Computed values

[HSE06+D3(BJ)] LuScS2Br2 (Pmm2): theoretical direct gap Eg,dir = 3.315 eV, mh* (harmonic average over directions) = 0.592 mₑ